rev-vdW-DF2 predicts that Pt(CH3)3Cp adsorbed on Si-terminated PtSi(011) (axes b < a < c) precovered with 3.8 CH3 per nm² (1.58 nm² cell) has a net Bader charge on the adsorbate of -0.65 e, a work function change on adsorption of -0.23 eV and a highest harmonic wavenumber of the adsorbate of 3142 cm-1.

HSE06 hybrid DFT predicts that N substituting for O, with F added, near the a-SiO2/a-InGaZnO4 interface (1.3 Å into the amorphous InGaZnO4 from interface 1) (remark: one site in one model; its depth differs with its charge) has a net spin moment (charge state 0) of 0.00 μB.

r2SCAN+rVV10 on r2SCAN geometries gives cobalt interstitial in amorphous SrTiO3 (charge 0, mean over cells' lowest sites) (remark: not checked against measurements; a learned potential made the glass) a solution energy (against bulk Co) of 1.93 eV and a solution energy (against a free Co atom) of -2.96 eV.

ωB97M-V/SMD//B3LYP-D4 gives the aqueous cleavage of the Si-N bond of Si(OH)3-NHSiH3 (a cluster model of silicon nitride) by water (no further explicit waters, etchant at 1 mol/L, direct path with no adduct) (remark: this method missed its lab check) a Gibbs energy of the reactant complex relative to the separated reactants (25 °C) of 9.0 kJ/mol, a Gibbs energy of the transition state relative to the separated reactants (Si-O forms and Si-N breaks, 25 °C) of 123.5 kJ/mol and a Gibbs energy of the product complex relative to the separated reactants (25 °C) of -18.7 kJ/mol.

B3LYP-D4/C-PCM predicts that the third transition state in the aqueous cleavage of the Si-N bond of Si(NH2)F2-NHSiH3 (a cluster model of silicon nitride) by H2F3⁻ (3 further explicit waters, etchant at 1 mol/L, associative path; at this point: Si-O forms) has a Si-N distance (bond to the leaving group) of 1.726 Å, a magnitude of the imaginary frequency of 87 cm-1, a Si-O distance (forming bond) of 2.737 Å and an angle between the forming bond and the bond to the leaving group of 81 degrees.

RPBE on rescaled r2SCAN geometries gives Br trapped at a vacancy of Ta in TaC [Fm-3m] (Br next to 5 Ta and 9 C, host C displaced off the lattice sites) (remark: not checked against measurements; the small cell strains the interstitial, raising its energy) a binding energy of interstitial Br to the vacancy (positive if they attract, without zero-point energy) of 5.00 eV and a binding energy of interstitial Br to the vacancy (positive if they attract, with zero-point energy from r2SCAN) of 5.00 eV.

HSE06 ΔSCF on r2SCAN+rVV10 geometries predicts that an O atom (bonded to C, and to Al of the surface) of intact adsorbed acetylacetone (enol) on α-Al2O3(0001) after hydroxylation, with 5.1 OH/nm² in terminal and 5.1 OH/nm² in bridging positions (coverage 0.73 per nm²) (remark: not checked against measurements; a bond of the surface opens) has a core-level O 1s binding-energy shift (relative to O bonded to C in gaseous Hacac) of 1.29 eV.

PW6B95-D3(BJ)//ωB97X-D3(BJ) gives the gas-phase oxygen atom transfer reaction Pt(CH3)2(CO)2 + N2O → PtO(CH3)2(CO)2 + N2 (remark: the same calculation in ωB97M-V missed its lab check on activation energies; a far lower saddle may exist) an activation enthalpy at 298 K (from separated reactants, singlet path) of 225.2 kJ/mol.

r2SCAN+rVV10 + transition-state theory with a kT/h prefactor gives a germanium dangling bond back-bonded to three germanium atoms near the interface of GeO2 with Ge(001) (0.9 Å into the Ge from interface 1, total charge 0, reaction: among the atoms of Ge• + NH3, a step that breaks Ge-Ge and N-H and forms Ge-H and Ge-N) (remark: one path at one site in one model; a more direct path may be much lower; may include a change elsewhere in the stack; more than one step, with one saddle converged; not checked against measurements) a log10 of the zero-point-corrected forward rate per second (at 125 °C) of -14.3 and a log10 of the zero-point-corrected forward rate per second (at 400 °C) of -2.9.

LAK on r2SCAN geometries predicts that a Zn atom (bonded to 4 O; 3.51 Å from the defect) at an O vacancy holding two H (charge 0; as two H on metals; the missing O was bonded to 1 In and 3 Zn; nearest metals Zn at 1.8 Å, In at 1.9 Å, Zn at 2.0 Å, Zn at 3.2 Å and Zn at 3.2 Å) in a-InGaZnO4 at a low density of 4.75 g/cm³ (remark: such values missed their lab check; a learned potential made the glass; includes a lasting rearrangement of the glass; the sign means little, as η is near 1) has a quadrupole coupling C_Q of ⁶⁷Zn of -24.8 MHz.

optB88-vdW//rev-vdW-DF2 gives the surface reaction MoO2Cl2_ad → MoO2Cl_ad + Cl_ad on Si-terminated Mo3Si(110) in the presence of 17.7 coadsorbed Mo per nm² (1.35 nm² cell) (remark: the same calculation in rev-vdW-DF2 missed its lab check on clean surfaces' barriers) an energy of the transition state relative to the gas-phase reactant of -7.27 eV.

harmonic transition-state theory on rev-vdW-DF2 gives the reaction Rh(EtCp)(cod)* → Rh(cyclo[CH2CH2CHCHCH2CHCHCH])(EtCp)* + H* on Rh(111) precovered with 1.3 (EtCp) per nm² (1.57 nm² cell, cod: 1,5-cyclooctadiene) (remark: this method missed its lab check on clean surfaces' barriers; may be too fast, as any rise to the separated fragments isn't counted) a log10 of the forward rate constant in s⁻¹ (200 °C) of 7.9, a log10 of the forward rate constant in s⁻¹ (300 °C) of 8.8 and a log10 of the forward rate constant in s⁻¹ (400 °C) of 9.3.